HNb$_3$Sn in Ama2, #40 by r2SCAN => density 8.57 g/cm³, energy above competing phases -36 meV/atom, cohesive energy 5.27 eV/atom, states at Fermi level 0.28 per eV per atom
AsOsP in Pmn2$_1$, #31 by r²SCAN+rVV10 => density 10.39 g/cm³, energy above competing phases 3 meV/atom, cohesive energy 5.52 eV/atom
Li$_2$Si in R-3m, #166 by r²SCAN+rVV10 => density 1.39 g/cm³, energy above competing phases 39 meV/atom, cohesive energy 2.92 eV/atom, states at Fermi level 0.17 per eV per atom; vs expt.: Li2Si (C2/m): density = 1.364 g/cm³
BiLi$_2$ in Cmcm, #63 by r²SCAN+rVV10 => density 5.78 g/cm³, energy above competing phases 35 meV/atom, cohesive energy 2.45 eV/atom, states at Fermi level 0.17 per eV per atom
N$_3$Nb$_2$O$_2$Sc in Cmcm, #63 by r2SCAN => density 4.87 g/cm³, energy above competing phases 31 meV/atom, cohesive energy 6.70 eV/atom
BCeLi in P-62m, #189 by r2SCAN => density 5.41 g/cm³, energy above competing phases 361 meV/atom, cohesive energy 3.83 eV/atom, states at Fermi level 0.60 per eV per atom
PdTl$_{12}$Y$_4$ in Im-3m, #229 by r2SCAN => density 10.94 g/cm³, energy above competing phases 87 meV/atom, cohesive energy 2.94 eV/atom, states at Fermi level 0.30 per eV per atom
sillenite-type bismuth silicon oxide by r2SCAN => density 9.08 g/cm³, energy above competing phases -13 meV/atom, cohesive energy 4.16 eV/atom; vs expt.: density = 9.2 g/cm³ (sillenite)